HfPd14Cu in P4/mmm; r²SCAN; average Bader charge of Hf: 1.87 e; average Bader charge of Pd: -0.16 e; average Bader charge of Cu: 0.32 e
triclinic C₁₄H₁₂AgN₃O₅ in P1̄; r2SCAN+rVV10; average Bader charge of Ag: 0.65 e; average Bader charge of C: 0.30 e; average Bader charge of O: -0.80 e; average Bader charge of N: -0.59 e; average Bader charge of H: 0.08 e
orthorhombic Pt₂GaSn in Pnma; r²SCAN; average Bader charge of Pt: -0.87 e; average Bader charge of Ga: 0.79 e; average Bader charge of Sn: 0.95 e
orthorhombic RbFeF₃ in Cmmm; r2SCAN+U; average Bader charge of Rb: 0.90 e; average Bader charge of Fe: 1.59 e; average Bader charge of F: -0.83 e
Sc2TiNi2 in P4/mbm; r²SCAN; average Bader charge of Sc: 1.44 e; average Bader charge of Ti: 0.60 e; average Bader charge of Ni: -1.75 e
hexagonal Sr₇Ca₂ in P6̄2m; r²SCAN; average Bader charge of Sr: 0.29 e; average Bader charge of Ca: -0.93 e
orthorhombic LaZn₂AlSi in Imm2; r²SCAN; average Bader charge of La: 1.42 e; average Bader charge of Zn: -0.54 e; average Bader charge of Al: 1.15 e; average Bader charge of Si: -1.50 e
triclinic C₁₂H₁₁ClN₄O₄ in P1̄; r2SCAN+rVV10; average Bader charge of C: 0.41 e; average Bader charge of H: 0.21 e; average Bader charge of O: -0.87 e; average Bader charge of N: -0.90 e; average Bader charge of Cl: -0.20 e
monoclinic BiGaCr₂S₆ in P2₁/m; r²SCAN; average Bader charge of Bi: 1.35 e; average Bader charge of Ga: 1.32 e; average Bader charge of Cr: 1.42 e; average Bader charge of S: -0.92 e
rhombohedral YMg₂Co₉ in R3̄m; r²SCAN; average Bader charge of Y: 1.66 e; average Bader charge of Mg: 1.57 e; average Bader charge of Co: -0.53 e
monoclinic C₁₂H₁₄Br₂CuN₂ in P2₁/c; r2SCAN+rVV10; average Bader charge of N: -1.33 e; average Bader charge of H: 0.07 e; average Bader charge of Cu: 0.96 e; average Bader charge of C: 0.16 e; average Bader charge of Br: -0.59 e
triclinic Cs₄GeO₄ in P1̄; r²SCAN; average Bader charge of Cs: 0.82 e; average Bader charge of Ge: 2.32 e; average Bader charge of O: -1.40 e
hexagonal Ba₄Zn₃Ge₅ in P6̄m2; r²SCAN; average Bader charge of Ba: 1.26 e; average Bader charge of Zn: -0.10 e; average Bader charge of Ge: -0.95 e
C22H28Cd2Cl2N4O6 in P-1; r2SCAN+rVV10; average Bader charge of N: -1.34 e; average Bader charge of H: 0.13 e; average Bader charge of Cd: 1.30 e; average Bader charge of C: 0.36 e; average Bader charge of O: -1.24 e; average Bader charge of Cl: -0.67 e
monoclinic La₂GeRuO₈ in C2; r²SCAN; average Bader charge of La: 2.24 e; average Bader charge of Ge: 2.44 e; average Bader charge of Ru: 2.23 e; average Bader charge of O: -1.15 e
Sc6PtAl5 in Cmmm; r²SCAN; average Bader charge of Sc: 1.38 e; average Bader charge of Pt: -2.42 e; average Bader charge of Al: -1.17 e
tetragonal V₂Co₉Ni in P4/mmm; r²SCAN; average Bader charge of V: 1.08 e; average Bader charge of Co: -0.22 e; average Bader charge of Ni: -0.18 e
monoclinic potassium ditellurite (K₂Te₂O₅) in P2₁/c; r²SCAN; average Bader charge of K: 0.86 e; average Bader charge of Te: 2.28 e; average Bader charge of O: -1.26 e
orthorhombic La₄Co₃Ni in Pmm2; r²SCAN; average Bader charge of La: 1.09 e; average Bader charge of Co: -1.06 e; average Bader charge of Ni: -1.18 e
triclinic C₃₀H₃₄P₂S₂ in P1; r2SCAN+rVV10; average Bader charge of C: -0.15 e; average Bader charge of H: 0.04 e; average Bader charge of P: 2.53 e; average Bader charge of S: -1.03 e
orthorhombic Sc₆Ni₅Ge in Immm; r²SCAN; average Bader charge of Sc: 1.49 e; average Bader charge of Ni: -1.47 e; average Bader charge of Ge: -1.60 e
triclinic CsKNbSeS₂ in P1̄; r2SCAN+rVV10; average Bader charge of Cs: 0.81 e; average Bader charge of K: 0.84 e; average Bader charge of Nb: 1.64 e; average Bader charge of Se: -1.09 e; average Bader charge of S: -1.10 e
Hg2Cr2O8·H2O in C2/c; r2SCAN+rVV10; average Bader charge of Hg: 1.24 e; average Bader charge of Cr: 2.18 e; average Bader charge of O: -0.90 e; average Bader charge of H: 0.63 e
orthorhombic Zr₃S in Cmcm; r²SCAN; average Bader charge of Zr: 0.56 e; average Bader charge of S: -1.68 e